First-principles data

Formula & Space group & System & Method & Result \\
\hline
Al$_2$Fe$_{15}$Sm$_2$N$_3$ & No. 166 & - & DFT-r2SCAN & ρ 7.32 g/cc; E$_{compound}$ − E$_{competing}$ phases 184 meV atom⁻¹; density of states at the Fermi level 0.41 per eV per atom \\
Ni$_7$Mn$_3$Ge$_2$(001) & No. 139 & - & DFT-r2SCAN & E$_{surf}$ 1.87 J/m^2 \\
MgHgTeSe & R3m & temperature: 300 & Boltzmann equation in PET-MAD, on a structure that the potential relaxed and DFT didn't & coherence fraction κ$_C$/κ$_L$ at 300 K (MLIP, BTE) 4.22 %; τ$_{4ph}$⁻¹/τ$_{tot}$⁻¹ for heat-carrying phonons at T = 300 K (machine-learned potential, Boltzmann equation) 29.1 %; Λ$_{50}$ at 300 K (phonon BTE, MLIP) 17.8 nm; κ$_{ph}$(300 K) along a from Boltzmann transport with a machine-learned force field 2.29 W/m·K; lattice thermal conductivity κ$_b$ at 300 K from BTE calculations with an ML potential 2.29 W/m·K; κ$_L$ along c at 300 K (MLIP-BTE) 1.65 W/m·K \\
SrBa$_5$O$_6$ & No. 12 & - & DFT-HSE06 & calculated direct band gap 3.46 eV; ρ 5.88 g/cc; E$_{compound}$ − E$_{competing}$ phases 12 meV atom⁻¹ \\